Calculated properties

compound	space group	experiment	theory	result
SrHgSnS4	Ama2	SrHgSnS4 (orthorhombic): density = 4.966 g/cm³ (calculated from X-ray cell)	r2SCAN+rVV10	density ρ 4.92 g/cm3; ΔE vs. competing phases 18 meV/atom; crystal binding energy relative to isolated atoms 3.64 eV atom⁻¹
orthorhombic titanium ruthenium palladium antimonide Ti<sub>3</sub>Ru<sub>2</sub>PdSb<sub>3</sub>	Imm2	-	r2SCAN	bulk elastic modulus 147 GPa
orthorhombic cesium lutetium oxide CsLu<sub>3</sub>O<sub>5</sub>	Pnma	-	r2SCANh	net spin moment 0.0 μ_B/atom
CrSbO4	P21/c	-	HSE06	band gap narrowing due to parallel spin alignment (HSE06) 0.39 eV; HSE06 band gap E<sub>g</sub> for ferromagnetic ordering 3.28 eV